DFT results

When the band of the umbrella of CH3 bonded to N (3 modes per cell) at the reacting site after the step O-H* + Hf(NEtMe)4 → O-Hf(NEtMe)3* + HNEtMe on α-cristobalite SiO2(101) with a single-silanol density of 4.9 nm⁻² (1.6 nm² cell) is calculated with rev-vdW-DF2 (remark: not checked against measurements; the product may have lower forms), the per-cell infrared absorption intensity for light polarized normal to the surface is 1.7 km/mol.